ordered Ga0.5Al0.5Sb (R3m), (11-20) surface, 6.5 Å thick layer
functional: DFT (LDA)
remark: doubtful: it includes the strain energy of another functional's geometry
surface energy σ: 0.71 J m-2

YScInN3 (Imm2), (010) surface, 9.5 Å film
functional: r2SCAN+D3(BJ)-ATM
surface energy σ: 1.23 J m-2

Tl2VCS (P-6m2), (11-20) surface, 5.2 Å film
functional: DFT-PBEsol
surface energy σ: 0.63 J m-2

YSn3 (Pm-3m), (111) surface, 5.3 Å film
functional: DFT-r2SCAN
remark: doubtful: it includes the strain energy of another functional's geometry
surface energy σ: 0.48 J m-2

FeSb2 (Pnnm), (001) surface, 4.7 Å film
functional: PET-OMat-S (machine-learned potential)
surface energy σ: 0.78 J m-2

AlInO3 (P63/mmc), (10-10) surface, 11.4 Å film
functional: rev-vdW-DF2
remark: doubtful: it includes the strain energy of another functional's geometry
surface energy σ: 1.17 J m-2

ordered Cd0.5Zn0.5S (R3m), (11-20) surface, 4.0 Å thick layer
functional: WC
surface energy σ: 0.43 J m-2

β-brass (CuZn), (110) surface, 6.2 Å thick layer
functional: DFT-PBEsol
surface energy σ: 1.38 J m-2

Al4GeO8 (C2/m), (001) surface, 7.6 Å thick layer
functional: DFT-r2SCAN
surface energy σ: 1.58 J m-2

C40 TaSi2 (P6222), (0001) surface, 4.4 Å film
functional: DFT-PBEsol
remark: doubtful: it includes the strain energy of another functional's geometry
surface energy σ: 2.46 J m-2

WTiC2 (R-3m), (10-10) surface, 3.5 Å thick layer
functional: DFT (LDA)
surface energy σ: 3.21 J m-2

LiMg2 (R32), (10-10) surface, 7.9 Å film
functional: DFT (LDA)
remark: doubtful: it includes the strain energy of another functional's geometry
surface energy σ: 0.86 J m-2

KAlF4 (I-4m2), (100) surface, 18.3 Å thick layer
functional: SevenNet-0 (machine-learned potential)
surface energy σ: 0.20 J m-2

hcp Ag, (0001) surface, 9.4 Å thick layer
functional: MEAM (force field)
surface energy σ: 0.82 J m-2
experimental value: Ag (Fm-3m): mean surface energy = 1.13 J/m² (solid-vapor)

ordered Ba0.5Sr0.5Zr0.5Ti0.5O3 (I-4), (100) surface, 11.4 Å thick layer
functional: rigid-ion Morse (force field)
remark: doubtful
surface energy σ: 1.86 J m-2

ScTaGa2As2 (F222), (110) surface, 6.6 Å thick layer
functional: DFT-PBEsol
surface energy σ: 1.30 J m-2